{"formula": "C interstitial at the asymmetric Σ75 (3 -4 0)/(2 -11 10) grain boundary in bcc W (52.2°)", "case": "site ranked 43 of 135 from the most stable by a learned potential, 0.66 solute atoms per nm²", "xc": "DFT (r2SCAN)", "min. C-W interatomic distance, d_min [Å]": 2.11, "C solute Bader net charge [e]": -1.66, "volume of the C solute's Voronoi cell [Å³]": 10.3}